Calculated properties

crystal & case & method & remark & combined adsorption energy E$_{ads}$ of both molecules in the pre-reaction complex (negative if favourable) [eV] \\
\hline
α-quartz SiO$_2$(10$\bar{1}$0) surface with 7.6 vicinal Si-OH groups per nm² & etch step (*O)3Si(OH) + HF(g) + NH3(g) → (*O)3SiF + H2O(g) + NH3(g) (HF replacing OH, with NH3 as the proton's relay), 1.31 nm² cell & r²SCAN+rVV10 & not checked against measurements; a proton is already shared or passed in the adsorbed state & -1.83 \\
a-Si$_3$N$_4$ (NH$_2$ areal density = 4.3 nm⁻², NH areal density = 4.3 nm⁻²) & etch step (*N)2(*NH)SiF + HF(g) + HF(g) → (*N)2SiF2 + *NH2 + HF(g) (HF breaking the Si-N back bond (to *NH), with a second HF as the proton's relay), at the Si that starts bonded to F at 1.61, N at 1.70, N at 1.78 and N at 1.82 Å, whose 1.70 Å bond breaks, 1.16 nm² cell & HSE06-D3(BJ)//r²SCAN+rVV10 & not checked against measurements; a proton is already shared or passed in the adsorbed state; one patch of a glass that a learned potential made; one site of one small amorphous model; the surface is metastable, as it has a lower form & -1.65 \\